Hg2SSe (space group I-42d), (110) surface, 6.4 Å film / DFT-r2SCAN / CBM depth below vacuum: 4.60 eV
AgCl(11-20) slab (space group R3m, No. 160), d_slab = 8.4 Å / HISS / CBM depth below vacuum: 4.32 eV; vs observed: AgCl (Fm-3m): electron affinity = 3 eV
TlHCl2 (space group P21/m, No. 11), 2D slab, 1-layer slab / HISS+SOC / CBM depth below vacuum: 3.43 eV
RaWF6 (space group R-3m), (11-20) surface, 7.6 Å film / r²SCAN+SOC / CBM depth below vacuum: 3.54 eV
Rb2K2BeAs2 (space group R-3m), (11-20) surface, 14.2 Å film / DFT-HSE06 / CBM depth below vacuum: 2.07 eV
aragonite CaCO3(001) slab (space group Pnma, No. 62), d_slab = 7.9 Å / HISS / CBM depth below vacuum: 0.62 eV
ordered Cs0.5Li0.5CuBr2(010) slab (space group I222, No. 23), d_slab = 12.5 Å / DFT-r2SCAN / CBM depth below vacuum: 2.59 eV
PbLiRbCl6(11-20) slab (space group P312, No. 149), d_slab = 6.6 Å / DFT (LDA) / CBM depth below vacuum: 5.67 eV
SnI2O6F2, 2D slab / HLE16 / CBM depth below vacuum: 5.64 eV
HgGeSe(100) slab (space group Pmn21, No. 31), d_slab = 11.6 Å / HISS / CBM depth below vacuum: 4.35 eV
AuAlS2 (space group P2/c), (110) surface, 12.6 Å film / DFT-HSE06 / CBM depth below vacuum: 4.82 eV
VTa2O6(010) slab (space group C2/m, No. 12), d_slab = 7.4 Å / DFT-r2SCAN / CBM depth below vacuum: 2.46 eV